With r2SCAN meta-GGA, we obtain for an In atom (bonded to 5 O at 2.07 to 2.25 Å) in amorphous In-Ga oxide (In:Ga = 2:1) (defect-free, quenched sample 6) (remark: such values missed their lab check, which had only other elements; a learned potential made the glass; the sign means little, as η is near 1) a ¹¹⁵In quadrupolar coupling constant C_Q of -175 MHz and an EFG asymmetry parameter η of 0.93.
With HSE06 on r2SCAN+rVV10 geometries, we obtain for a single GaSe sheet on a polar monolayer In2Te3 substrate of the α-In2Se3 structure type ((2×2)/(√3×√3)R30° supercell, polar layer strained to match, polarization pointing toward GaSe on its tetrahedral side) (remark: not checked against measurements) a calculated energy gap of 1.23 eV.
Calculations on an O atom (bonded to 4 Zn at 1.92 to 2.07 Å) in non-crystalline Ga-Zn oxide of metal composition Ga:Zn = 1:5 (no defects, quench #6) with r2SCAN meta-GGA (remark: such values missed their lab check; a learned potential made the glass) yield an oxygen-17 quadrupolar coupling C_Q of 2.81 MHz and an EFG asymmetry parameter η of 0.48.
With RPBE//rev-vdW-DF2, we obtain for a NiCl2 adsorbate on Si-terminated NiSi2(111) bearing 6.1 I atoms nm⁻² (in-plane cell area 1.15 nm²) (remark: the same calculation in rev-vdW-DF2 missed its lab check on clean surfaces; a bond is so stretched that an adsorbate may be little more than its pieces) a surface binding energy of the adsorbate, Eb (negative if bound) of -1.42 eV.
With RPBE ΔSCF on r2SCAN+rVV10 geometries, we obtain for a C atom (bonded to H, 2 C and Mo, and to Ru of the surface) of intact adsorbed Mo(C6H6)2 on Ru(0001)-(2×2) with 0.25 ML of O in hcp sites (coverage 0.99 × 10¹⁴ cm⁻²) (remark: its lab check passed, but had no case like this; partly dissociated, with a bond stretched by over 18%; at best metastable, as a reacted form is lower; a bond of the surface opens) an EB(C 1s) (EF = 0, calibrated to one experimental line) of 284.48 eV.
With rev-vdW-DF2, we obtain for N2H4 adsorbed on the clean Ti(0001) surface (molecular adsorbate, areal density 0.84 nm⁻²) (remark: the program warned about an electronic state; at best metastable, as a reacted form is lower in r2SCAN+rVV10) a minimum N-Ti distance between adsorbate N and surface Ti of 2.25 Å.
With ωB97X-V, we obtain for the post-reaction complex of the ligand exchange WO(CH3)F3 + Al(CH3)3 → WO(CH3)2F2 + Al(CH3)2F in the gas phase (spin singlet) an Al-F bond distance (bond that forms during the reaction) of 1.82 Å and a Mayer bond order (MBO) of the Al–F bond created during the reaction of 0.61.
With ωB97M-V/SMD//B3LYP-D4, we obtain for the aqueous reaction Si(NHSiH3)(NH2)2-NHSiH3 + H3PO4 + H3O⁺ (Si–N cleavage, silicon nitride cluster model) (explicit solvation by 3 extra waters, 1 molar etchant in preassociated form, associative channel) (remark: this method missed its lab check) a relative Gibbs energy of the pre-reactive complex (25 °C, separated reactants as zero) of -21.8 kJ mol⁻¹, a ΔG‡(TS1) vs. separated reactants (Si–O formation, 25 °C) of -12.2 kJ mol⁻¹, a Gibbs energy change from the separated reactants to the first intermediate (adduct) at 25 °C of -80.9 kJ mol⁻¹, a relative Gibbs energy of TS2 (hydrogen transfer, 25 °C, separated reactants as zero) of -49.5 kJ mol⁻¹, a G_rel of intermediate 2 (adduct, 25 °C, reference: reactants at infinite separation) of -64.3 kJ mol⁻¹ and a relative Gibbs energy of the third transition state (hydrogen transfer, 25 °C, separated reactants = 0) of -43.1 kJ mol⁻¹.
With r2SCAN molecular dynamics, we obtain for one impact of a neutral 50 eV Ar atom on bare Mo(110) (incident at 55° from the normal, on a line that passes 1.26 Å from Mo at the top and 1.00 Å from Mo at the top, slab at 0 K, depths below the host's highest atom, negative above it) (remark: one trajectory, not a mean) a kinetic energy carried by the projectile 78.8 fs into the trajectory of 30.16 eV.
With HSE06 (relaxed in HSE06), we obtain for Cl on O's site in amorphous Ga-Zn oxide (Ga:Zn = 1:2) (at an O site originally bonded to Ga at 1.86 Å, Ga at 1.88 Å, Zn at 1.96 Å, Fermi level at the conduction band minimum, against ½Cl2 and ½O2) (remark: a learned potential made the glass; not checked against measurements; one site in one model; includes a lasting rearrangement of the glass) a formation energy in charge state +1 of 2.41 eV and a formation energy in charge state -1 of 3.13 eV.
With HSE06 hybrid DFT, we obtain for the boron–oxygen complex (B_Si–O_N) in Si2N2O (disilicon dinitride oxide) (Cmc21) (lowest-energy structure taken separately for each charge) (remark: the pair may not be bound; not checked against measurements) an Ω_rel for q = -2 with EF at the valence-band maximum of 1.5 Å³, a relaxation volume for q = -2, EF at the CBM of -17.1 Å³, a strain derivative of the defect formation energy, dE_f/dε, for biaxial tension in the (001) plane, q = -2, EF at the VBM of -158 meV/% and a formation energy change per unit tensile strain under [100] uniaxial stress, q = -2, EF at the valence band maximum of -51 meV/%.
Calculations on an N atom (bonded to 2 H at 1.01 Å and 1 Si at 1.70 Å; bonded to the added H; 1.6 Å into the amorphous Si3N4 from the interface at the N face (000-1) of GaN) at interstitial H (charge +1; 1.9 Å into the amorphous Si3N4 from the interface at the N face (000-1) of GaN) in a stack of Si3N4/GaN stack with interfaces on the polar GaN faces with HSE06 ΔSCF (remark: atoms' shifts narrowly missed their lab check; one small model of the interface; includes this model's interface dipole) yield a shift in the nitrogen 1s core-electron binding energy from its mean inside the pristine GaN of 1.11 eV.